DFT results

| formula | symmetry | case | theory | calculated bandgap [eV] |
|---|---|---|---|---|
| (110) intermetallic NiCuAl2 surface | P4/mmm | 6.1 Å thick film | WC | 0.00 |